Relaxed structures from a DFT study of the etch step (*N)SiF3 + HCl(g) → *NH + SiClF3(g) (HCl breaking the last Si-N back bond; once the site has reacted with 2 HF) on β-Si3N4(0001) with 6.0 F and 6.0 NH per nm²

They can include metastable forms, forms that only their symmetry keeps from distorting, and reference structures, such as a clean host or a free molecule. Many lattices were held, and may come from another functional. Learned potentials proposed many of the starting structures, and made any amorphous part.

A slab (1 Cl, 11 F, 30 H, 60 N and 45 Si atoms), relaxed in r2SCAN+rVV10 with the first 60 atoms held:
147
Lattice="13.1581 0 0 -6.5791 11.3953 0 0 0 25" pbc="T T F"
H 10.91 0.98 6
H 6.86 1.36 6
H 1.97 1.46 6
H 4.33 4.77 6
H 0.28 5.16 6
H 8.55 5.26 6
H -2.25 8.57 6
H 6.86 8.96 6
H 1.97 9.06 6
H 4.55 1.87 6.36
H -0.66 2.73 6.36
H 9.27 3 6.36
H -2.03 5.66 6.36
H 5.92 6.52 6.36
H 2.69 6.8 6.36
H 4.55 9.46 6.36
H -0.66 10.32 6.36
H -3.89 10.6 6.36
N 8.77 0 7.2
Si 10.49 0.21 7.2
Si 7.73 1.38 7.2
Si 1.52 2.21 7.2
N -0.2 2.39 7.2
N 4.61 2.43 7.2
N 8.75 2.78 7.2
N 2.19 3.8 7.2
Si 3.91 4.01 7.2
Si 1.15 5.18 7.2
Si 8.1 6.01 7.2
N -1.97 6.22 7.2
N 6.38 6.19 7.2
N 2.17 6.58 7.2
N 8.768 7.6 7.2
Si -2.67 7.81 7.2
Si 7.73 8.98 7.2
Si 1.52 9.8 7.2
N -0.2 9.99 7.2
N 4.61 10.02 7.2
N -4.41 10.38 7.2
N 4.39 0 8.65
N 10.98 1.02 8.65
N 1.97 1.37 8.65
N 6.78 1.41 8.65
Si 5.06 1.59 8.65
Si -1.15 2.42 8.65
Si 9.25 3.59 8.65
N -2.19 3.8 8.65
N 4.41 4.82 8.65
N 0.2 5.2 8.65
N 8.55 5.17 8.65
Si -1.52 5.39 8.65
Si 5.43 6.22 8.65
Si 2.67 7.38 8.65
N 4.39 7.6 8.65
N -2.17 8.62 8.65
N 1.97 8.97 8.65
N 6.78 9 8.65
Si 5.06 9.19 8.65
Si -1.15 10.02 8.65
Si -3.91 11.18 8.65
N 8.769 0.007 10.098
Si 10.485 0.203 10.091
Si 7.738 1.392 10.092
Si 1.501 2.207 10.097
N -0.224 2.396 10.102
N 4.633 2.422 10.105
N 8.757 2.799 10.107
Si 3.913 3.999 10.102
Si 1.161 5.179 10.104
Si 8.091 6.005 10.094
N -1.936 6.218 10.111
N 6.361 6.178 10.104
N 2.174 6.591 10.101
N -4.382 7.589 10.103
Si -2.664 7.798 10.094
Si 7.744 8.976 10.09
Si 1.512 9.816 10.088
N -0.215 9.982 10.103
N 4.624 10.017 10.102
N -4.387 10.369 10.097
N 2.197 3.795 10.152
N 10.948 1.025 11.533
N 2.017 1.337 11.453
N 6.792 1.377 11.537
N 8.576 5.197 11.538
N -2.205 8.625 11.535
N 2.005 9.008 11.526
N 6.801 8.979 11.536
Si 5.073 1.578 11.564
Si -1.166 2.41 11.568
Si 9.25 3.605 11.574
N 4.359 4.835 11.557
N 0.24 5.148 11.568
Si -1.486 5.387 11.58
Si 5.42 6.219 11.568
Si 2.67 7.416 11.555
Si 5.085 9.194 11.566
Si -1.149 9.994 11.573
Si -3.896 11.174 11.564
N -2.186 3.806 11.673
N 4.391 7.606 11.657
N -2.176 11.38 11.681
H 2.122 1.93 12.268
N 4.589 2.487 12.937
N 8.695 2.743 12.946
N 6.453 6.195 12.928
N -1.971 6.3 12.944
N 2.119 6.576 12.927
N -0.132 9.928 12.947
N 4.616 10.098 12.942
Si 10.457 0.226 12.978
Si 7.729 1.352 12.977
N -0.202 2.363 12.988
Si 3.963 4.054 13.029
Si 1.159 5.194 13.027
Si 8.135 6.028 12.976
Si -2.686 7.83 12.98
Si 7.734 8.954 12.984
Si 1.553 9.81 12.978
N -4.465 10.349 12.957
N 8.767 -0.001 13.122
H 0.226 1.454 13.143
N -4.376 7.606 13.133
N 2.278 3.941 13.503
H 4.71 1.978 13.807
H -0.764 2.577 13.806
H 9.119 3.037 13.819
H -1.922 5.79 13.818
H 5.999 6.47 13.791
H 2.59 6.83 13.793
H 4.638 9.573 13.809
H -0.602 10.146 13.819
H -3.971 10.591 13.809
F 10.908 1.029 14.281
F 6.766 1.335 14.251
F 4.619 4.829 14.265
F 0.143 5.248 14.252
F 8.617 5.201 14.253
F -2.225 8.675 14.254
F 6.77 8.928 14.255
F 2.062 9.003 14.255
F 2.145 1.4 14.51
Si 1.998 2.944 14.844
F 0.652 3.104 15.629
F 3.15 3.181 15.909
H 3.618 5.488 16.217
Cl 2.992 6.604 16.317

A slab (1 Cl, 11 F, 30 H, 60 N and 45 Si atoms), relaxed in r2SCAN+rVV10 with the first 60 atoms held:
147
Lattice="13.1581 0 0 -6.5791 11.3953 0 0 0 25" pbc="T T F"
H 10.91 0.98 6
H 6.86 1.36 6
H 1.97 1.46 6
H 4.33 4.77 6
H 0.28 5.16 6
H 8.55 5.26 6
H -2.25 8.57 6
H 6.86 8.96 6
H 1.97 9.06 6
H 4.55 1.87 6.36
H -0.66 2.73 6.36
H 9.27 3 6.36
H -2.03 5.66 6.36
H 5.92 6.52 6.36
H 2.69 6.8 6.36
H 4.55 9.46 6.36
H -0.66 10.32 6.36
H -3.89 10.6 6.36
N 8.77 0 7.2
Si 10.49 0.21 7.2
Si 7.73 1.38 7.2
Si 1.52 2.21 7.2
N -0.2 2.39 7.2
N 4.61 2.43 7.2
N 8.75 2.78 7.2
N 2.19 3.8 7.2
Si 3.91 4.01 7.2
Si 1.15 5.18 7.2
Si 8.1 6.01 7.2
N -1.97 6.22 7.2
N 6.38 6.19 7.2
N 2.17 6.58 7.2
N 8.768 7.6 7.2
Si -2.67 7.81 7.2
Si 7.73 8.98 7.2
Si 1.52 9.8 7.2
N -0.2 9.99 7.2
N 4.61 10.02 7.2
N -4.41 10.38 7.2
N 4.39 0 8.65
N 10.98 1.02 8.65
N 1.97 1.37 8.65
N 6.78 1.41 8.65
Si 5.06 1.59 8.65
Si -1.15 2.42 8.65
Si 9.25 3.59 8.65
N -2.19 3.8 8.65
N 4.41 4.82 8.65
N 0.2 5.2 8.65
N 8.55 5.17 8.65
Si -1.52 5.39 8.65
Si 5.43 6.22 8.65
Si 2.67 7.38 8.65
N 4.39 7.6 8.65
N -2.17 8.62 8.65
N 1.97 8.97 8.65
N 6.78 9 8.65
Si 5.06 9.19 8.65
Si -1.15 10.02 8.65
Si -3.91 11.18 8.65
N 8.775 0.012 10.103
Si 10.493 0.207 10.095
Si 7.738 1.394 10.092
Si 1.502 2.205 10.101
N -0.221 2.406 10.098
N 4.636 2.42 10.101
N 8.752 2.801 10.106
Si 3.921 3.995 10.111
Si 1.162 5.176 10.1
Si 8.089 6.006 10.093
N -1.938 6.221 10.107
N 6.358 6.183 10.105
N 2.174 6.589 10.105
N 8.775 7.588 10.104
Si -2.666 7.801 10.094
Si 7.74 8.972 10.091
Si 1.515 9.821 10.086
N -0.211 9.981 10.101
N 4.622 10.016 10.104
N -4.385 10.359 10.093
N 2.203 3.797 10.178
N 2.016 1.326 11.444
N 10.967 1.033 11.535
N 6.789 1.38 11.535
Si 5.069 1.555 11.548
N 8.569 5.2 11.537
N -2.197 8.62 11.536
N 2.007 9.017 11.526
N 6.795 8.969 11.537
Si -1.161 2.429 11.568
Si 9.239 3.607 11.572
N 4.389 4.822 11.579
N 0.227 5.139 11.554
Si -1.507 5.387 11.573
Si 5.425 6.233 11.572
Si 2.65 7.42 11.558
Si 5.078 9.194 11.572
Si -1.143 9.987 11.572
Si -3.899 11.164 11.559
N -2.201 3.811 11.659
N 4.373 7.602 11.672
N -2.177 11.365 11.665
H 2.096 1.856 12.304
N 4.533 2.432 12.915
N 8.685 2.751 12.945
N 6.459 6.22 12.927
N -1.975 6.299 12.941
N 2.036 6.592 12.927
N -0.125 9.937 12.947
N 4.613 10.103 12.943
Si 10.471 0.241 12.983
Si 7.722 1.359 12.983
N -0.172 2.508 12.96
Si 1.091 5.188 13.028
Si 8.139 6.037 12.975
Si -2.684 7.836 12.986
Si 7.733 8.959 12.987
Si 1.561 9.829 12.978
N -4.472 10.355 12.955
N 8.776 0.015 13.127
Si 4.077 4.026 13.057
N -4.373 7.613 13.133
H 0.354 1.675 13.2
H 4.434 1.867 13.754
H -0.698 2.763 13.791
H 9.111 3.044 13.818
N 2.4 4.133 13.79
H -1.976 5.77 13.806
H 6.015 6.502 13.793
H 2.409 6.956 13.8
H 4.661 9.593 13.818
H -0.594 10.178 13.813
H -4.094 10.708 13.828
F 6.751 1.338 14.243
F 2.133 1.627 14.235
F 8.624 5.208 14.248
F 2.079 9.004 14.244
F 10.943 1.059 14.263
F 4.78 4.751 14.288
F 0.083 5.173 14.251
F -2.209 8.671 14.256
F 6.767 8.93 14.257
H 2.633 4.9 14.455
Si 2.125 2.941 15.259
F 0.669 2.56 15.785
F 3.526 2.456 15.871
Cl 2.163 4.712 16.55

A slab (1 Cl, 11 F, 30 H, 60 N and 45 Si atoms), relaxed in r2SCAN+rVV10 with the first 60 atoms held:
147
Lattice="13.1581 0 0 -6.5791 11.3953 0 0 0 25" pbc="T T F"
H 10.91 0.98 6
H 6.86 1.36 6
H 1.97 1.46 6
H 4.33 4.77 6
H 0.28 5.16 6
H 8.55 5.26 6
H -2.25 8.57 6
H 6.86 8.96 6
H 1.97 9.06 6
H 4.55 1.87 6.36
H -0.66 2.73 6.36
H 9.27 3 6.36
H -2.03 5.66 6.36
H 5.92 6.52 6.36
H 2.69 6.8 6.36
H 4.55 9.46 6.36
H -0.66 10.32 6.36
H -3.89 10.6 6.36
N 8.77 0 7.2
Si 10.49 0.21 7.2
Si 7.73 1.38 7.2
Si 1.52 2.21 7.2
N -0.2 2.39 7.2
N 4.61 2.43 7.2
N 8.75 2.78 7.2
N 2.19 3.8 7.2
Si 3.91 4.01 7.2
Si 1.15 5.18 7.2
Si 8.1 6.01 7.2
N -1.97 6.22 7.2
N 6.38 6.19 7.2
N 2.17 6.58 7.2
N 8.768 7.6 7.2
Si -2.67 7.81 7.2
Si 7.73 8.98 7.2
Si 1.52 9.8 7.2
N -0.2 9.99 7.2
N 4.61 10.02 7.2
N -4.41 10.38 7.2
N 4.39 0 8.65
N 10.98 1.02 8.65
N 1.97 1.37 8.65
N 6.78 1.41 8.65
Si 5.06 1.59 8.65
Si -1.15 2.42 8.65
Si 9.25 3.59 8.65
N -2.19 3.8 8.65
N 4.41 4.82 8.65
N 0.2 5.2 8.65
N 8.55 5.17 8.65
Si -1.52 5.39 8.65
Si 5.43 6.22 8.65
Si 2.67 7.38 8.65
N 4.39 7.6 8.65
N -2.17 8.62 8.65
N 1.97 8.97 8.65
N 6.78 9 8.65
Si 5.06 9.19 8.65
Si -1.15 10.02 8.65
Si -3.91 11.18 8.65
N 8.771 0.008 10.101
Si 10.487 0.204 10.092
Si 7.739 1.393 10.093
Si 1.504 2.211 10.094
N -0.222 2.392 10.104
N 4.631 2.418 10.107
N 8.758 2.8 10.109
N 2.196 3.796 10.135
Si 3.914 4.001 10.104
Si 1.16 5.18 10.103
Si 8.091 6.005 10.094
N -1.955 6.216 10.106
N 6.363 6.184 10.105
N 2.177 6.591 10.104
N 8.774 7.591 10.107
Si -2.669 7.799 10.091
Si 7.74 8.974 10.09
Si 1.515 9.815 10.088
N -0.212 9.98 10.103
N 4.624 10.016 10.104
N -4.389 10.366 10.096
N 2.029 1.331 11.446
N 10.952 1.027 11.535
N 6.793 1.378 11.539
N 8.581 5.199 11.539
N -2.205 8.623 11.536
N 2.012 9.009 11.527
N 6.8 8.985 11.541
Si 5.074 1.578 11.568
Si -1.159 2.411 11.574
Si 9.253 3.606 11.575
N 4.376 4.827 11.555
N 0.221 5.179 11.553
Si -1.495 5.393 11.573
Si 5.421 6.208 11.571
Si 2.669 7.411 11.56
Si 5.081 9.189 11.568
Si -1.143 9.989 11.572
Si -3.888 11.166 11.556
N -2.184 3.805 11.68
N 4.391 7.601 11.668
N -2.171 11.373 11.684
H 2.281 1.944 12.211
N 4.568 2.472 12.941
N 8.693 2.746 12.948
N 6.453 6.181 12.935
N -1.973 6.3 12.946
N 2.096 6.592 12.944
N -0.125 9.921 12.947
N 4.617 10.101 12.943
Si 10.46 0.229 12.977
Si 7.73 1.354 12.978
N -0.179 2.367 12.984
Si 3.926 4.039 13.022
Si 1.141 5.196 13.012
Si 8.135 6.028 12.978
Si -2.688 7.828 12.979
Si 7.733 8.959 12.986
Si 1.561 9.812 12.977
N -4.463 10.358 12.963
N 8.77 0.003 13.124
H 0.273 1.473 13.149
N -4.379 7.61 13.137
N 2.251 3.946 13.319
H 1.808 3.063 13.537
H 4.718 1.993 13.822
H -0.698 2.619 13.817
H 9.123 3.037 13.819
H -1.927 5.782 13.815
H 5.986 6.399 13.808
H 2.592 6.841 13.792
H 4.638 9.577 13.81
H -0.595 10.147 13.816
H -3.903 10.537 13.789
F 10.912 1.031 14.283
F 6.766 1.335 14.253
F 4.526 4.847 14.266
F 0.135 5.185 14.257
F 8.625 5.207 14.258
F -2.231 8.681 14.254
F 6.774 8.939 14.264
F 2.077 9.014 14.261
F 1.976 1.293 15.102
F 3.941 2.542 16.073
Si 2.498 2.024 16.398
Cl 1.276 3.502 16.917
F 2.604 0.951 17.532

A slab (1 Cl, 11 F, 30 H, 60 N and 45 Si atoms), relaxed in r2SCAN+rVV10 with the first 60 atoms held:
147
Lattice="13.1581 0 0 -6.5791 11.3953 0 0 0 25" pbc="T T F"
H 10.91 0.98 6
H 6.86 1.36 6
H 1.97 1.46 6
H 4.33 4.77 6
H 0.28 5.16 6
H 8.55 5.26 6
H -2.25 8.57 6
H 6.86 8.96 6
H 1.97 9.06 6
H 4.55 1.87 6.36
H -0.66 2.73 6.36
H 9.27 3 6.36
H -2.03 5.66 6.36
H 5.92 6.52 6.36
H 2.69 6.8 6.36
H 4.55 9.46 6.36
H -0.66 10.32 6.36
H -3.89 10.6 6.36
N 8.77 0 7.2
Si 10.49 0.21 7.2
Si 7.73 1.38 7.2
Si 1.52 2.21 7.2
N -0.2 2.39 7.2
N 4.61 2.43 7.2
N 8.75 2.78 7.2
N 2.19 3.8 7.2
Si 3.91 4.01 7.2
Si 1.15 5.18 7.2
Si 8.1 6.01 7.2
N -1.97 6.22 7.2
N 6.38 6.19 7.2
N 2.17 6.58 7.2
N 8.768 7.6 7.2
Si -2.67 7.81 7.2
Si 7.73 8.98 7.2
Si 1.52 9.8 7.2
N -0.2 9.99 7.2
N 4.61 10.02 7.2
N -4.41 10.38 7.2
N 4.39 0 8.65
N 10.98 1.02 8.65
N 1.97 1.37 8.65
N 6.78 1.41 8.65
Si 5.06 1.59 8.65
Si -1.15 2.42 8.65
Si 9.25 3.59 8.65
N -2.19 3.8 8.65
N 4.41 4.82 8.65
N 0.2 5.2 8.65
N 8.55 5.17 8.65
Si -1.52 5.39 8.65
Si 5.43 6.22 8.65
Si 2.67 7.38 8.65
N 4.39 7.6 8.65
N -2.17 8.62 8.65
N 1.97 8.97 8.65
N 6.78 9 8.65
Si 5.06 9.19 8.65
Si -1.15 10.02 8.65
Si -3.91 11.18 8.65
N 8.77 0.007 10.1
Si 10.486 0.203 10.091
Si 7.738 1.392 10.092
Si 1.501 2.207 10.097
N -0.224 2.397 10.103
N 4.632 2.421 10.104
N 8.758 2.799 10.107
Si 3.914 3.998 10.102
Si 1.161 5.179 10.106
Si 8.089 6.005 10.094
N -1.935 6.217 10.112
N 6.36 6.178 10.104
N 2.174 6.592 10.102
N -4.382 7.588 10.105
Si -2.664 7.797 10.094
Si 7.743 8.975 10.09
Si 1.512 9.816 10.088
N -0.214 9.981 10.103
N 4.624 10.018 10.102
N -4.388 10.368 10.097
N 2.198 3.795 10.154
N 10.951 1.025 11.535
N 2.015 1.336 11.453
N 6.791 1.376 11.536
N 8.571 5.196 11.539
N -2.204 8.622 11.537
N 2.003 9.01 11.528
N 6.801 8.981 11.537
Si 5.072 1.573 11.561
Si -1.166 2.412 11.569
Si 9.25 3.607 11.573
N 4.363 4.833 11.559
N 0.243 5.15 11.573
Si -1.483 5.388 11.582
Si 5.42 6.221 11.567
Si 2.67 7.419 11.555
Si 5.085 9.195 11.566
Si -1.15 9.992 11.571
Si -3.898 11.172 11.564
N -2.186 3.808 11.672
N 4.39 7.607 11.655
N -2.178 11.376 11.676
H 2.117 1.926 12.27
N 4.584 2.475 12.933
N 8.694 2.745 12.945
N 6.451 6.207 12.928
N -1.971 6.298 12.946
N 2.123 6.58 12.932
N -0.135 9.934 12.946
N 4.614 10.096 12.943
Si 10.458 0.225 12.979
Si 7.729 1.354 12.976
N -0.202 2.375 12.989
Si 3.971 4.045 13.028
Si 1.166 5.196 13.031
Si 8.132 6.03 12.978
Si -2.686 7.829 12.983
Si 7.734 8.954 12.985
Si 1.548 9.816 12.978
N -4.464 10.348 12.958
N 8.767 0.003 13.124
N -4.376 7.606 13.138
H 0.225 1.467 13.156
N 2.289 3.949 13.512
H 4.727 1.977 13.806
H -0.761 2.6 13.806
H 9.118 3.039 13.818
H -1.929 5.783 13.818
H 6.004 6.54 13.776
H 2.612 6.841 13.787
H 4.626 9.562 13.806
H -0.605 10.155 13.817
H -3.973 10.595 13.809
F 10.911 1.029 14.281
F 6.764 1.338 14.25
F 4.654 4.792 14.267
F 8.613 5.202 14.254
F 0.153 5.254 14.259
F -2.223 8.673 14.257
F 6.768 8.923 14.254
F 2.05 9.014 14.259
F 2.124 1.399 14.503
Si 2.02 2.943 14.852
F 0.685 3.127 15.652
F 3.194 3.15 15.893
H 4.255 5.965 15.927
Cl 3.819 7.169 16.02

A slab (1 Cl, 11 F, 30 H, 60 N and 45 Si atoms), relaxed in r2SCAN+rVV10 with the first 60 atoms held:
147
Lattice="13.1581 0 0 -6.5791 11.3953 0 0 0 25" pbc="T T F"
H 10.91 0.98 6
H 6.86 1.36 6
H 1.97 1.46 6
H 4.33 4.77 6
H 0.28 5.16 6
H 8.55 5.26 6
H -2.25 8.57 6
H 6.86 8.96 6
H 1.97 9.06 6
H 4.55 1.87 6.36
H -0.66 2.73 6.36
H 9.27 3 6.36
H -2.03 5.66 6.36
H 5.92 6.52 6.36
H 2.69 6.8 6.36
H 4.55 9.46 6.36
H -0.66 10.32 6.36
H -3.89 10.6 6.36
N 8.77 0 7.2
Si 10.49 0.21 7.2
Si 7.73 1.38 7.2
Si 1.52 2.21 7.2
N -0.2 2.39 7.2
N 4.61 2.43 7.2
N 8.75 2.78 7.2
N 2.19 3.8 7.2
Si 3.91 4.01 7.2
Si 1.15 5.18 7.2
Si 8.1 6.01 7.2
N -1.97 6.22 7.2
N 6.38 6.19 7.2
N 2.17 6.58 7.2
N 8.768 7.6 7.2
Si -2.67 7.81 7.2
Si 7.73 8.98 7.2
Si 1.52 9.8 7.2
N -0.2 9.99 7.2
N 4.61 10.02 7.2
N -4.41 10.38 7.2
N 4.39 0 8.65
N 10.98 1.02 8.65
N 1.97 1.37 8.65
N 6.78 1.41 8.65
Si 5.06 1.59 8.65
Si -1.15 2.42 8.65
Si 9.25 3.59 8.65
N -2.19 3.8 8.65
N 4.41 4.82 8.65
N 0.2 5.2 8.65
N 8.55 5.17 8.65
Si -1.52 5.39 8.65
Si 5.43 6.22 8.65
Si 2.67 7.38 8.65
N 4.39 7.6 8.65
N -2.17 8.62 8.65
N 1.97 8.97 8.65
N 6.78 9 8.65
Si 5.06 9.19 8.65
Si -1.15 10.02 8.65
Si -3.91 11.18 8.65
N 8.77 0.006 10.1
Si 10.486 0.203 10.091
Si 7.738 1.391 10.092
Si 1.501 2.207 10.097
N -0.224 2.395 10.103
N 4.633 2.422 10.106
N 8.757 2.798 10.107
Si 3.912 3.998 10.101
Si 1.161 5.178 10.104
Si 8.091 6.005 10.094
N -1.936 6.218 10.111
N 6.361 6.178 10.104
N 2.173 6.591 10.102
N -4.381 7.589 10.105
Si -2.664 7.798 10.094
Si 7.744 8.975 10.09
Si 1.512 9.815 10.088
N -0.215 9.982 10.104
N 4.624 10.017 10.102
N -4.387 10.369 10.098
N 2.198 3.794 10.152
N 10.948 1.026 11.534
N 2.016 1.337 11.453
N 6.792 1.376 11.537
N 8.576 5.196 11.537
N -2.204 8.625 11.536
N 2.004 9.007 11.528
N 6.801 8.978 11.536
Si 5.072 1.579 11.566
Si -1.166 2.411 11.568
Si 9.25 3.604 11.573
N 4.359 4.837 11.556
N 0.24 5.146 11.568
Si -1.486 5.387 11.58
Si 5.42 6.22 11.567
Si 2.669 7.415 11.556
Si 5.084 9.193 11.566
Si -1.149 9.994 11.574
Si -3.896 11.173 11.565
N -2.187 3.806 11.673
N 4.39 7.606 11.658
N -2.176 11.38 11.683
H 2.119 1.93 12.268
N 4.593 2.491 12.939
N 8.694 2.743 12.946
N 6.454 6.194 12.926
N -1.971 6.299 12.944
N 2.118 6.574 12.928
N -0.133 9.929 12.949
N 4.617 10.099 12.942
Si 10.457 0.226 12.978
Si 7.729 1.352 12.977
N -0.203 2.368 12.99
Si 3.963 4.056 13.027
Si 1.158 5.191 13.028
Si 8.136 6.027 12.975
Si -2.686 7.829 12.981
Si 7.734 8.952 12.984
Si 1.552 9.81 12.98
N -4.465 10.346 12.957
N 8.767 0 13.127
N -4.376 7.604 13.136
H 0.221 1.457 13.151
N 2.279 3.939 13.501
H 4.73 1.99 13.811
H -0.765 2.589 13.806
H 9.121 3.036 13.817
H -1.924 5.787 13.817
H 5.999 6.47 13.789
H 2.589 6.83 13.793
H 4.64 9.573 13.808
H -0.602 10.156 13.818
H -3.978 10.596 13.81
F 10.911 1.029 14.281
F 6.763 1.334 14.251
F 4.615 4.838 14.262
F 0.139 5.242 14.251
F 8.616 5.201 14.253
F -2.225 8.672 14.257
F 6.77 8.924 14.256
F 2.062 9.002 14.256
F 2.121 1.391 14.498
Si 2.008 2.935 14.84
F 0.679 3.118 15.649
F 3.185 3.141 15.883
H 3.632 5.448 16.218
Cl 2.929 6.513 16.35
